Crystal & Symmetry & Method & Remark & Formation enthalpy [eV atom⁻¹] & measured \\
\hline
Nb8MoW & P-1 & PET-OMat-S (machine-learned potential) & - & 0.0 & - \\
Rb2SScSe3Y & Pm & DFT-PBEsol & - & -1.7 & - \\
InNaSe2 & P-3m1 & RPA@r2SCAN & - & -1.0 & - \\
GaLu3Zn2 & P4/mmm & r2SCAN+D3(BJ)-ATM & - & -0.5 & - \\
CNbV & R3m & RPA@r2SCAN & - & -0.4 & - \\
Al5Pt & P-3m1 & PET-OMat-S (machine-learned potential) & - & -0.3 & - \\
BrCl3KPdTl & Pm & rVV10 & - & -1.2 & - \\
Al2Li2S3Se & C2 & r2SCAN+D4 & doubtful: it includes the strain energy of another functional's geometry & -1.5 & - \\
Ag3NbTaW & Pm & SG4 & - & 0.4 & - \\
Ca2SeTe & P4/mmm & DFT-PBEsol & - & -1.8 & - \\
AuCaSr2 & Amm2 & DFT (r2SCAN) & - & -0.4 & - \\
BiCa2I & R-3m & vdW-DF3-opt2 & doubtful: it includes the strain energy of another functional's geometry & -1.3 & - \\
Cd3MgS3Te & Cm & PET-MAD-S 1.6 (machine-learned potential) & - & -0.9 & - \\
Zr2Nb2CB3 & Cmmm & DFT-PBEsol & - & -0.6 & - \\
MoTi2 & I4/mmm & PET-OMAD-S (machine-learned potential) & - & -0.1 & - \\
GaAlNP & R3m & DFT-PBEsol & - & -0.4 & - \\
Au2BiIn & Pmmn & hybrid DFT (HSE06) & - & -0.1 & - \\
HfN4Sc4Zr & C2/m & DFT (r2SCAN) & - & -1.7 & - \\
Ca3SrZn2 & P4/mmm & DFT-PBEsol & - & -0.1 & - \\
CdRh2Zn3 & Cmmm & r2SCAN+D3(BJ) & - & -0.3 & - \\
LaScZn4 & P6/mmm & hybrid DFT (HSE06) & - & -0.4 & - \\
Al2BaO4 & C2 & hybrid DFT (HSE06) & - & -3.2 & Al2BaO4 (P63): formation enthalpy = -557.88 kcal/mol, or -3.456 eV/atom (298 K) \\
In2SbPS6 & Pmn21 & DFT-PBEsol & - & -0.4 & - \\
CrRh & Pmma & DFT (r2SCAN) & - & 0.1 & - \\